Calculated properties

With binary-encounter-Bethe (BEB) theory on G0W0 levels//ωB97X-D3(BJ), we obtain for gaseous B(NH2)2 (name: diamidoboron) (remark: this method missed its lab check) a peak value of the total electron ionisation cross-section Q_ion of 7.74 Å².
With binary-encounter-Bethe (BEB) theory on G0W0 levels//ωB97X-D3(BJ), we obtain for gaseous In(CF3)3 (name: tris(trifluoromethyl)indium) (remark: this method missed its lab check) a peak value of the total electron ionisation cross-section Q_ion of 18.6 Å².
With binary-encounter-Bethe (BEB) theory on Hartree-Fock orbitals with an ωB97M-V threshold, we obtain for gaseous GeH2(tBu) (name: (tert-butyl)dihydridogermanium) (remark: this method missed its lab check) a peak value of the total electron ionisation cross-section Q_ion of 15.0 Å².
With binary-encounter-Bethe (BEB) theory on G0W0 levels//ωB97X-D3(BJ), we obtain for gaseous GaCl(OH) (name: chloro(hydroxo)gallium) (remark: this method missed its lab check) a peak value of the total electron ionisation cross-section Q_ion of 8.43 Å².
Calculations on gaseous Sb(OH)3 (name: trihydroxoantimony) with binary-encounter-Bethe (BEB) theory on Hartree-Fock orbitals with an ωB97M-V threshold (remark: this method missed its lab check) yield a peak value of the total electron ionisation cross-section Q_ion of 8.74 Å².
With binary-encounter-Bethe (BEB) theory on G0W0 levels//ωB97X-D3(BJ), we obtain for gaseous SiF3(OMe) (name: trifluoro(methoxy)silane) (remark: this method missed its lab check) a peak value of the total electron ionisation cross-section Q_ion of 9.75 Å².
With binary-encounter-Bethe (BEB) theory on G0W0 levels//ωB97X-D3(BJ), we obtain for gaseous SiMe2 (name: dimethylsilicon) (remark: this method missed its lab check) a peak value of the total electron ionisation cross-section Q_ion of 10.6 Å².
With binary-encounter-Bethe (BEB) theory on G0W0 levels//ωB97X-D3(BJ), we obtain for gaseous RhCl2 (name: rhodium dichloride) (remark: not checked against measurements) a peak value of the total electron ionisation cross-section Q_ion of 12.5 Å² and an electron energy E_max at peak ionization cross section of 72 eV.
Calculations on gaseous WOF2 (name: difluorooxotungsten) with binary-encounter-Bethe (BEB) theory on G0W0 levels//ωB97X-D3(BJ) (remark: not checked against measurements) yield a peak value of the total electron ionisation cross-section Q_ion of 8.42 Å² and an electron energy E_max at peak ionization cross section of 96 eV.
With binary-encounter-Bethe (BEB) theory on G0W0 levels//ωB97X-D3(BJ), we obtain for gaseous CoH2Cl (name: chlorodihydridocobalt) (remark: not checked against measurements; a ground state's spin is unsure; a species has a lower, rearranged form) a peak value of the total electron ionisation cross-section Q_ion of 7.82 Å² and an electron energy E_max at peak ionization cross section of 94 eV.
Calculations on gaseous PH2(SMe) (name: (methanethiolato)phosphine) with binary-encounter-Bethe (BEB) theory on Hartree-Fock orbitals with an ωB97M-V threshold (remark: this method missed its lab check) yield a peak value of the total electron ionisation cross-section Q_ion of 11.0 Å².
Calculations on gaseous Sn(O)Me2 (name: dimethyloxotin) with binary-encounter-Bethe (BEB) theory on Hartree-Fock orbitals with an ωB97M-V threshold (remark: this method missed its lab check) yield a peak value of the total electron ionisation cross-section Q_ion of 11.9 Å².
With binary-encounter-Bethe (BEB) theory on G0W0 levels//ωB97X-D3(BJ), we obtain for gaseous GeH(NMe2) (name: (dimethylamido)hydridogermanium) (remark: this method missed its lab check) a peak value of the total electron ionisation cross-section Q_ion of 12.9 Å².
With binary-encounter-Bethe (BEB) theory on Hartree-Fock orbitals with an ωB97M-V threshold, we obtain for gaseous InMe2(GeH3) (name: (germyl)dimethylindium) (remark: this method missed its lab check) a peak value of the total electron ionisation cross-section Q_ion of 14.9 Å².
With binary-encounter-Bethe (BEB) theory on Hartree-Fock orbitals with an ωB97M-V threshold, we obtain for gaseous CClI2 (name: chlorodiiodomethyl radical) (remark: this method missed its lab check) a peak value of the total electron ionisation cross-section Q_ion of 14.8 Å².
Calculations on gaseous IrH(PF3)3 (name: hydridotris(trifluorophosphine)iridium) with binary-encounter-Bethe (BEB) theory on G0W0 levels//ωB97X-D3(BJ) (remark: not checked against measurements) yield a peak value of the total electron ionisation cross-section Q_ion of 24.4 Å² and an electron energy E_max at peak ionization cross section of 98 eV.
With binary-encounter-Bethe (BEB) theory on G0W0 levels//ωB97X-D3(BJ), we obtain for gaseous GeMe(NMe2) (name: (dimethylamido)(methyl)germanium) (remark: this method missed its lab check) a peak value of the total electron ionisation cross-section Q_ion of 15.9 Å².
With binary-encounter-Bethe (BEB) theory on G0W0 levels//ωB97X-D3(BJ), we obtain for gaseous SiH2(vinyl) (name: dihydrido(vinyl)silicon) (remark: this method missed its lab check) a peak value of the total electron ionisation cross-section Q_ion of 9.72 Å².
Calculations on gaseous Sn(OtBu)3 (name: tris(tert-butoxo)tin) with binary-encounter-Bethe (BEB) theory on Hartree-Fock orbitals with an ωB97M-V threshold (remark: this method missed its lab check) yield a peak value of the total electron ionisation cross-section Q_ion of 38.5 Å².
Calculations on gaseous TaF3Cl (name: chlorotrifluorotantalum) with binary-encounter-Bethe (BEB) theory on G0W0 levels//ωB97X-D3(BJ) (remark: not checked against measurements) yield a peak value of the total electron ionisation cross-section Q_ion of 10.8 Å² and an electron energy E_max at peak ionization cross section of 93 eV.
With binary-encounter-Bethe (BEB) theory on G0W0 levels//ωB97X-D3(BJ), we obtain for gaseous Si(nPr)Cl2 (name: dichloro(propyl)silicon) (remark: this method missed its lab check) a peak value of the total electron ionisation cross-section Q_ion of 18.8 Å².
With binary-encounter-Bethe (BEB) theory on G0W0 levels//ωB97X-D3(BJ), we obtain for gaseous Hf(SH)2 (name: bis(sulfanyl)hafnium) (remark: not checked against measurements) a peak value of the total electron ionisation cross-section Q_ion of 14.4 Å² and an electron energy E_max at peak ionization cross section of 56 eV.
Calculations on gaseous Ta(NtBu)(NMe2) (name: (tert-butylimido)(dimethylamido)tantalum) with binary-encounter-Bethe (BEB) theory on G0W0 levels//ωB97X-D3(BJ) (remark: not checked against measurements) yield a peak value of the total electron ionisation cross-section Q_ion of 29.5 Å² and an electron energy E_max at peak ionization cross section of 68 eV.
With binary-encounter-Bethe (BEB) theory on G0W0 levels//ωB97X-D3(BJ), we obtain for gaseous CuH (name: copper monohydride) (remark: not checked against measurements) a peak value of the total electron ionisation cross-section Q_ion of 4.52 Å² and an electron energy E_max at peak ionization cross section of 120 eV.